Computed values

HSE06-D3(BJ) on r²SCAN+rVV10 geometries predicts that one Xe atom on free-standing graphene with a ten-atom hole (two fused rings) whose 8 rim atoms each carry one H (remark: r2SCAN+rVV10 missed its lab check on the few such cases measured; partly strain, at r2SCAN+rVV10's lattice constant) has an energy of the penetration transition state with respect to the free gas of 0.81 eV and an activation barrier E$_{a}$ for the physisorbed species to penetrate the sheet of 1.03 eV. transition-state theory on r²SCAN+rVV10 predicts that the reaction [C2H5O]* + HfCl4 → Cl* + [C2H5O]HfCl3 at a full inhibitor layer of ethanol (bound by EtOH + OH* → C2H5O* + H2O; 4.1 per nm²), less one molecule per cell, on amorphous TiO$_{2}$ surface with an OH density of 4.1 nm⁻² (1.46 nm² cell, gas at 10 Pa) (remark: not checked against measurements; a higher saddle may lie on the way; in the adsorbed product the ligand only bridges to the surface; no saddle was found; one patch of a glass that a learned potential made; the product can fall back, so it assumes a further step that takes 1 s; the products lie above the transition state; with estimated vibrations) has a log10 of the net rate per site in s⁻¹ at 150 °C, for this reaction in the absence of competing ones of -2.5, a log10 of the net rate per site in s⁻¹ at 250 °C, for this reaction in the absence of competing ones of 0.4 and a log10 of the net rate per site in s⁻¹ at 350 °C, for this reaction in the absence of competing ones of 3.3. r²SCAN+rVV10 gives a free-standing (010) slab of monoclinic (P21/c) HfO$_{2}$ with 6 cation layers (with 3 H2O taken up on each face per 26 Å² cell) (remark: not checked against measurements) a mean cation q$_{Bader}$ (cation layer 1 from the surface, two-face average) of 2.67 e, a mean cation q$_{Bader}$ (cation layer 2 from the surface, two-face average) of 2.65 e and a mean cation q$_{Bader}$ (cation layer 3 from the surface, two-face average) of 2.65 e. transition-state theory on ωB97M-V//r²SCAN+rVV10 predicts that the reaction Hf(MeCp)2Me(OMe) → Hf(MeCp)2(OMe)* + Me* (opening one of the surface's Si-O bonds; Hf(MeCp)2Me(OMe) = methoxo(methyl)bis(methylcyclopentadienyl)hafnium) on amorphous SiO2 with 4.1 Si-CH3 per nm² (1.45 nm² cell, gas at 10 Pa) (remark: r2SCAN+rVV10 missed its lab check on sticking probabilities; a lower path may exist; may include the release of crowding strain; one patch of a glass that a learned potential made; the slab may have a lower form) has a log10 of the net rate per site in s⁻¹ at 150 °C, for this reaction in the absence of competing ones of -18.8, a log10 of the net rate per site in s⁻¹ at 250 °C, for this reaction in the absence of competing ones of -16.0, a log10 of the net rate per site in s⁻¹ at 350 °C, for this reaction in the absence of competing ones of -14.0 and a log10 of the net rate per site in s⁻¹ at 450 °C, for this reaction in the absence of competing ones of -12.6. HSE06 on r²SCAN geometries gives a Ga atom (bonded to 4 O at 1.83 to 1.91 Å) in low-density a-InGaZnO$_{4}$ (ρ = 4.75 g/cm³) (defect-free, quenched sample 7) (remark: such values missed their lab check; a learned potential made the glass) a ⁷¹Ga quadrupole coupling constant (C_Q) of 18.7 MHz. LAK on r²SCAN geometries predicts that a Ga atom (bonded to 4 O; 3.59 Å from the defect) at an O vacancy holding two H (charge 0; as two H on metals; the missing O was bonded to 3 In and 1 Zn; nearest metals In at 2.0 Å, In at 2.2 Å, In at 2.3 Å, Zn at 3.1 Å and Ga at 3.6 Å) in amorphous In-Ga-Zn oxide (In:Ga:Zn = 2:1:1) (remark: such values missed their lab check; a learned potential made the glass) has a ⁷¹Ga quadrupole coupling constant (C_Q) of -8.3 MHz. rev-vdW-DF2//r²SCAN+rVV10 predicts that the reaction S(g) → S(surface) on S-covered Ru(0001) at a coverage of 4.0 S atoms/nm², starting from the clean surface (0.76 nm² cell) (remark: r2SCAN+rVV10 missed its lab check) has a mean reaction energy between zero coverage and this coverage of -5.91 eV. r²SCAN predicts that C on Si's site next to a vacancy of N in beta-Si3N4 (space group P63/m) (charge 0, Cs symmetry, atom: the defect's C, with 3 N as neighbours) has an ω$_{E}$ (stiffest axis, all other atoms clamped) of 904 cm-1, an Einstein wavenumber along the intermediate principal axis (all other atoms fixed) of 901 cm-1 and a lowest vibrational wavenumber from the single-atom partial Hessian (all other atoms frozen) of 470 cm-1. HSE06 on r²SCAN geometries predicts that a Ga atom (bonded to 5 O; 3.62 Å from the defect) at interstitial H (charge -1; as H on metal; nearest metals Ga at 1.5 Å, Ga at 2.5 Å, In at 2.5 Å, Ga at 3.0 Å and Ga at 3.2 Å) in a-In-Ga-O (cation ratio In:Ga = 1:5) (remark: such values missed their lab check; a learned potential made the glass; usually not the lowest form at this charge; includes a lasting rearrangement of the glass) has a ⁷¹Ga quadrupole coupling constant (C_Q) of 23.0 MHz. optB88-vdW//rev-vdW-DF2 gives the reaction Cu(hfac)2(g) + 2 Al(C2H5)3(g) → CuAl2(s) + 3/2 CF3CHCHC(CF3)O(g) + 6 C2H4(g) + HCHO(g) + 3/2 CO(g) + 3 HF(g) (hfac: hexafluoroacetylacetonate) (remark: this method missed its lab check, putting depositions too far uphill) an electronic energy change of the reaction, ΔE of 5.33 eV, a free energy change of the reaction at 200 °C, 1 bar of each gas of -2.50 eV, a free energy change of the reaction at 300 °C, 1 bar of each gas of -3.98 eV and a free energy change of the reaction at 400 °C, 1 bar of each gas of -5.46 eV. LDA predicts that ZrO$_{2}$:Ca (3.12 cat%) in the monoclinic P21/c phase with compensating V_O on 1.56% of sites (clamped to the polar phase's (001) plane at -3% biaxial strain, in its own lowest orientation, one quasi-random Zr31CaO63 cell) (remark: not checked against measurements) has an energy relative to the polar orthorhombic Pca2_1 film of -17.5 meV per formula unit. RPBE//rev-vdW-DF2 predicts that Ru(CH3CH(CH2)CH3)F4* + H* → RuF4* + CH3CH(CH3)CH3* on the Al-terminated RuAl(100) surface (remark: this method puts whole depositions too far uphill) has an energy change of the surface reaction, each species adsorbed on its own of -0.42 eV. ωB97X-D3(BJ) gives gaseous GaCl3(NCMe)⁻ (doublet, in loosely held pieces, anion of: (acetonitrile)trichlorogallium) a zero-point energy of 1.350 eV. ωB97M-V/SMD//B3LYP-D4 gives the aqueous Si(OSiH$_{3}$)$_{2}$(OH)-NHSiH$_{3}$ + HF reaction (Si–N cleavage, silicon oxynitride cluster model) (3 further explicit waters, etchant at 1 mol/L, associative path) (remark: this method missed its lab check; ωB97M-V's Si-N barriers are far below those from measured etch rates) a maximum Gibbs energy rise from the reactants or any minimum to a later transition state at 25 °C of 54.0 kJ/mol, a log10 k (Eyring, per bond, k in s⁻¹, 25 °C, 1 M etchant) of 3.3 and a log10 of the dilute-limit bimolecular TST rate constant per bond in M⁻¹ s⁻¹ at 25 °C of 3.3. ωB97M-V//ωB97X-D3(BJ) predicts that the pre-reactive complex for gas-phase ligand exchange between MoO$_{2}$F$_{2}$ and Al(CH$_{3}$)$_{3}$ to form MoO$_{2}$(CH$_{3}$)F and Al(CH$_{3}$)$_{2}$F (singlet) (remark: not checked against measurements) has a 298 K enthalpy referenced to the isolated reactants of -52.5 kJ/mol. CCSD(T)//ωB97X-D3(BJ) gives the gas-phase dissociative ionization e⁻ + Te(vinyl) → Te + C2H3⁺ + 2 e⁻ (remark: not checked against measurements) a 0 K thermochemical limit for the reaction of 11.21 eV. r²SCAN on HSE06 geometries gives the complex formed by a Si vacancy and H in an interstitial position (V$_{Si}$–H$_{i}$) in zinc-blende Si$_{0.5}$Ge$_{0.5}$ (space group F$\bar{4}$3m) (an ordered alloy, charge -1, spin 1, about C3v symmetry) a N↑ − N↓ summed over all Ge atoms of 1.26 electrons, a N↑ − N↓ summed over all H atoms of 0.07 electrons and a N↑ − N↓ summed over all Si atoms of 0.67 electrons. HISS predicts that near-interface V_O, a-Al$_{2}$O$_{3}$ on bixbyite In$_{2}$O$_{3}$(001) (5.2 Å into the amorphous Al2O3 from interface 1, at a site bonded to 3 Al, Fermi level at the VBM of bixbyite In2O3, against O2 molecules) (remark: one site in one model; a nearby site is lower; a lower state of another sort isn't counted; not converged with the cell's size; a lower structure may be missing; not checked against measurements) has a formation energy (q = +2) of -0.48 eV. r²SCAN-D4//ωB97X-D3(BJ) gives the gas-phase ion-pair formation e⁻ + BMe2(NMe2) → BMe2⁺ + NMe2⁻ + e⁻ (remark: not checked against measurements) a 0 K thermochemical limit for the reaction of 10.58 eV. r²SCAN predicts that potassium interstitial in amorphous Y$_{2}$O$_{3}$ (charge +1, mean over cells' lowest sites) (remark: a learned potential made the glass) has a Bader charge on the K atom of 0.77 e and a total magnetization of 0 μ_B. rev-vdW-DF2 on r²SCAN+rVV10 geometries predicts that one HCl molecule in amorphous SiOCN (hydrogen content 11 at.%, cell composition Si$_{40}$O$_{40}$N$_{18}$C$_{10}$H$_{14}$) (remark: not checked against measurements; the glass is a bond-switching model; for the intact gas, which may also react with the glass) has a binding energy at the deepest site in the host (free gas as zero, negative if bound, median across 5 cells) of -0.56 eV. PBEsol + dilute-defect thermodynamics gives TaSi$_{2}$ (space group P6$_{2}$22) (0.2 at.% excess Si) (remark: the same calculation in r2SCAN missed its lab check on diffusion in compounds; a lower path may exist) a total effective activation energy (vacancy formation plus migration) for diffusion perpendicular to the c axis by Ta vacancies at 300 °C of 5.28 eV, an effective activation energy for diffusion in the basal plane via the Si antisite-vacancy pair at 300 °C (formation + migration) of 4.91 eV, an effective activation energy for divacancy-mediated diffusion in the basal plane at 300 °C (formation + migration) of 5.93 eV and an effective activation energy for Ta interstitial-mediated diffusion in the basal plane at 300 °C (formation + migration) of 9.72 eV. r²SCAN-D4//ωB97X-D3(BJ) predicts that the dissociative attachment of a free electron to VOBr$_{3}$ (gas phase, products VOBr$_{2}$⁻ and Br) (remark: not checked against measurements) has a 0 K thermochemical limit for the reaction of 0.40 eV. r²SCAN+rVV10 predicts that monoclinic ZrO$_{2}$ (P21/c) alloyed with Sn at 37.5% of the metal sites (stress-free, one quasi-random Zr20Sn12O64 cell) (remark: not checked against measurements; the monoclinic phase is strongly distorted) has a bulk modulus K (VRH) of 178 GPa and a VRH shear modulus of 74 GPa. harmonic transition-state theory on r²SCAN+rVV10//rev-vdW-DF2 predicts that C$_{2}$H$_{6}$(ads) → C$_{2}$H$_{5}$(ads) + H(ads) on TiSi(210) (Si termination, b < c < a setting) (remark: the same calculation in rev-vdW-DF2 missed its lab check on barriers) has a log10 of the forward rate constant in s⁻¹ at 200 °C of 1.3, a log10 of the forward rate constant in s⁻¹ at 300 °C of 3.2, a log10 of the forward rate constant in s⁻¹ at 400 °C of 4.5, a log10 of the reverse rate constant in s⁻¹ at 300 °C, per site at unit coverages of 7.7 and a log10 of the reactive sticking coefficient at 300 °C of -8.4. r²SCAN+rVV10 predicts that an anatase TiO$_{2}$ supercell of 8 formula units with 1 Ti replaced by Y and 1 Li added interstitially (lowest arrangement found, stress-free, space group P1, the ideal anatase cell's axes a ≤ b) (remark: not checked against measurements; functionals give different space groups; includes local shifts around the defects) has an avg. Ti polar shift ∥ a of 0.028 angstrom, an average b-axis polar displacement of titanium atoms of 0.012 angstrom and a mean polar displacement Δ_Ti along c of 0.067 angstrom. HSE06 on r²SCAN geometries gives an O atom (bonded to 2 In and 1 Ga at 1.86 to 2.18 Å) in a-In-Ga-O (cation ratio In:Ga = 1:1) (defect-free, quenched sample 3) (remark: such values missed their lab check; a learned potential made the glass) a ¹⁷O NMR quadrupolar coupling parameter C_Q of 6.30 MHz. r²SCAN-D4/SMD//B3LYP-D4 predicts that the reaction H$_{2}$O + Ta(O)(OH)$_{2}$(NHTa(O)(OH)$_{2}$) → Ta(O)(OH)$_{2}$(NH$_{2}$) + Ta(O)(OH)$_{3}$ in aqueous solution (undissociated molecules at 1 mol/L in pure water, no explicit solvent) (remark: checked against only a few measurements) has a G(products) − G(reactants) at 25 °C of -49.4 kJ/mol. harmonic transition-state theory on RPBE//rev-vdW-DF2 gives the reaction Ni(iPr-dad)2* → Ni(CH3CH(CH3)NCHCHNC(CH3)CH3)(iPr-dad)* + H* on Ni/Si-terminated NiSi(111) precovered with 13.0 Si per nm² (1.54 nm² cell, iPr-dad: 1,4-diisopropyl-1,4-diazabutadiene) (remark: the search may have missed a lower arrangement of the layer; the reactant is unbound in this method, so this means little) a log10 of the forward rate constant in s⁻¹ at 200 °C of 3.2, a log10 of the forward rate constant in s⁻¹ at 300 °C of 4.7 and a log10 of the forward rate constant in s⁻¹ at 400 °C of 5.7. HSE predicts that Re on Ga's site in wurtzite GaN (space group P63mc) (in its lowest form at each charge) (remark: not checked against measurements) has an Ω$_{rel}$ for q = +2 with E$_{F}$ at the valence-band maximum of 5.6 Å3, a defect relaxation volume in charge state +2 at E$_{F}$ = E$_{CBM}$ of 17.8 Å3, a strain derivative of the defect formation energy, dE_f/dε, for biaxial tension in the (001) plane, q = +2, E$_{F}$ at the VBM of -178 meV/% and a strain derivative of the defect formation energy under uniaxial tension along [100], charge state +2, Fermi level at the VBM of -60 meV/%. ωB97M-V//ωB97X-D3(BJ) predicts that the reaction Y(SiH$_{3}$)Cl$_{2}$⁺(g) → Y(SiH$_{3}$)Cl⁺(g) + Cl(g) (remark: not checked against measurements) has an energy change on dissociation at 0 K of 3.46 eV. r²SCAN+rVV10 gives a Cl atom (bonded to 3 Rh of the surface) of reacted BCl3 (split into BCl2 (on Rh) and Cl (on Rh)) on bare Rh(111) (coverage 1.01 per nm²) (remark: other products may be lower) a shortest Cl–Rh bond length to the surface of 2.41 angstrom, a longest Cl–Rh bond length to the surface of 2.43 angstrom and a z coordinate relative to the highest non-hydrogen atom of the slab without adsorbate of 1.9 angstrom.